compound, space group, case, theory, remark, result
AuAlS2, P42/m, -, LDA, doubtful: it relaxed to a cell whose proportions differ from the given one's by over 8%, volume 22.6 Å3/atom
rhombohedral BaGa2P2O7, R32, on the lattice of BaGa2B2O7, HSE06, "doubtful: a control may not isolate what it is meant to, or may not be quite as described", me* 2.07 mₑ
Ru3PtGa4, R-3m, -, PBEsol, -, electronic DOS in a window of about ±0.2 eV centered on the Fermi energy 0.332 states/eV per atom
trigonal Cd3Zn3SeTe5, P3m1, -, rVV10, doubtful: the gap is so narrow that the bands may be crossed or inverted, theoretical energy band gap 0.12 eV